Simulation summary

Compound & Symmetry & Case & Functional & Remark & Result \\
\hline
MoSi$_2$ & I4/mmm, No. 139 & isolated 0.45 nm thick (110) slab, at 300 K, for charge transport in the [1-10] direction in a slab of 2 atomic planes & PBEsol + non-self-consistent spin-orbit coupling on rescaled r²SCAN geometries & not checked against measurements & width-normalized ballistic conductance at ΔE$_F$ = -0.2 eV 4.47 G₀/nm; width-normalized ballistic conductance at ΔE$_F$ = -0.1 eV 4.37 G₀/nm; width-normalized ballistic conductance at ΔE$_F$ = +0.1 eV 3.61 G₀/nm; width-normalized ballistic conductance at ΔE$_F$ = +0.2 eV 3.61 G₀/nm \\
bare Co(0001) surface & - & ordered monolayer of the phosphonic acid C8H19O3P (R-PO(OH)2 → RPO3H* + ½ H2, R = octyl), Γ = 3.81 molecules nm⁻², 1/cell & optB88-vdW on rev-vdW-DF2 geometries & this kind of calculation missed its lab check; such changes were mostly too negative; noisy by about 0.05 eV & work function change upon coating -1.43 eV \\